DFT results

Formula  Space group  Theory  Cell volume per atom [A^3/atom]
Pd3Hg5Te  Pnma  r²SCAN+rVV10  21.4